{"compound": "ZrLa2CaO6", "space_group": "No. 146", "method": "r2SCAN", "energy offset between the first and second valence bands [eV]": 0.05}
{"compound": "InSb2O4Cl", "space_group": "No. 123", "method": "r2SCAN", "energy offset between the first and second valence bands [eV]": 1.17}
{"compound": "C16H12N4O4Zn", "space_group": "No. 15", "method": "r²SCAN+rVV10", "energy offset between the first and second valence bands [eV]": 0.00}
{"compound": "SrNaP3O9", "space_group": "No. 2", "method": "r2SCAN", "energy offset between the first and second valence bands [eV]": 0.01}
{"compound": "LuTmCs2S4", "space_group": "No. 164", "method": "r²SCAN+rVV10", "energy offset between the first and second valence bands [eV]": 0.00}
{"compound": "CH6N6O", "space_group": "P21/c", "method": "r²SCAN+rVV10", "energy offset between the first and second valence bands [eV]": 0.02}
{"compound": "SnIn2S4", "space_group": "No. 63", "method": "r2SCAN", "energy offset between the first and second valence bands [eV]": 0.16}
{"compound": "Rb2K2ZnBi2", "space_group": "R-3m", "method": "r²SCAN+rVV10", "energy offset between the first and second valence bands [eV]": 0.00}
{"compound": "Ga2MgTeSe6", "space_group": "No. 15", "method": "r²SCAN+rVV10", "energy offset between the first and second valence bands [eV]": 0.06}
{"compound": "TbCaKBr6", "space_group": "No. 163", "method": "r²SCAN+rVV10", "energy offset between the first and second valence bands [eV]": 0.00}
{"compound": "GaCuSr2O3S", "space_group": "No. 129", "method": "r2SCAN", "energy offset between the first and second valence bands [eV]": 0.00}
{"compound": "In2PbTl2Br6", "space_group": "No. 12", "method": "r²SCAN+rVV10", "energy offset between the first and second valence bands [eV]": 0.27}